Mo2Rh2Pt5 in C2/m by DFT-r2SCAN => density of states at the Fermi energy 0.84 per eV per atom
AlPd₄Y₂Si₃ in P4̄m2 by DFT-r2SCAN => density of states at the Fermi energy 0.47 per eV per atom
Sr2Ni3AgSb4 in P-4m2 by DFT-r2SCAN => density of states at the Fermi energy 0.45 per eV per atom
Pd₂ZrY in Amm2 by DFT-r2SCAN => density of states at the Fermi energy 0.65 per eV per atom
Ir₂FeMo in I4/mmm by DFT-r2SCAN => density of states at the Fermi energy 0.60 per eV per atom
ZnGeAsP in R3m by DFT-r2SCAN => density of states at the Fermi energy 0.033 per eV per atom
IrMgCa₄ in C2/c by DFT-r2SCAN => density of states at the Fermi energy 0.61 per eV per atom
La₃Ca₂Sb₃ in P6₃/mcm by r²SCAN+rVV10 => density of states at the Fermi energy 0.39 per eV per atom
CoCrTaTi in F4̄3m by DFT-r2SCAN => density of states at the Fermi energy 0.37 per eV per atom
Al₁₅Mg₂Ca₂ in R3̄m by DFT-r2SCAN => density of states at the Fermi energy 0.35 per eV per atom
Fe₂Y₅Ca₂ in Cmce by DFT-r2SCAN => density of states at the Fermi energy 0.91 per eV per atom
Ga₅Ag₇Y in Imm2 by DFT-r2SCAN => density of states at the Fermi energy 0.29 per eV per atom
Sr2Pd3PtGe4 in P-4m2 by DFT-r2SCAN => density of states at the Fermi energy 0.44 per eV per atom
Ta4InC2As in P-6m2 by DFT-r2SCAN => density of states at the Fermi energy 0.39 per eV per atom
AgPd₇ in Fm3̄m by DFT-r2SCAN => density of states at the Fermi energy 1.14 per eV per atom
Ag₂Sc₂La in P4/mbm by DFT-r2SCAN => density of states at the Fermi energy 0.91 per eV per atom
niobium triselenide (NbSe₃) in P2₁/m by r²SCAN+rVV10 => density of states at the Fermi energy 0.18 per eV per atom
La2Mg2Ru in I4/mmm by DFT-r2SCAN => density of states at the Fermi energy 0.72 per eV per atom
SnRhCoTi in F4̄3m by DFT-r2SCAN => density of states at the Fermi energy 0.18 per eV per atom
SnZn₂Rh₄Zr in P4/mmm by DFT-r2SCAN => density of states at the Fermi energy 0.19 per eV per atom
SnPd₄Mn in C2/m by DFT-r2SCAN => density of states at the Fermi energy 0.34 per eV per atom
ZnAuLa in Pnma by DFT-r2SCAN => density of states at the Fermi energy 0.50 per eV per atom
Zr₂Sc₄C₃S₃ in C2/c by DFT-r2SCAN => density of states at the Fermi energy 0.29 per eV per atom
Ga₂Ta₅As in Fmmm by DFT-r2SCAN => density of states at the Fermi energy 0.57 per eV per atom
InAgCuZr in F4̄3m by DFT-r2SCAN => density of states at the Fermi energy 0.34 per eV per atom
TiNb3V in P21/m by DFT-r2SCAN => density of states at the Fermi energy 1.10 per eV per atom
BaScAs₂O₈ in C2/m by DFT-r2SCAN => density of states at the Fermi energy 0.36 per eV per atom
η-Mn3N2 in I4/mmm by DFT-r2SCAN => density of states at the Fermi energy 0.28 per eV per atom
Bi₂In₂Sc₅ in Cmce by r²SCAN+rVV10 => density of states at the Fermi energy 0.55 per eV per atom
NiEr₃Si₃ in C2/m by DFT-r2SCAN => density of states at the Fermi energy 0.54 per eV per atom
AuPd₄La₂Si₃ in P4̄m2 by DFT-r2SCAN => density of states at the Fermi energy 0.55 per eV per atom
La3Ge3Si2 in Cmcm by DFT-r2SCAN => density of states at the Fermi energy 0.49 per eV per atom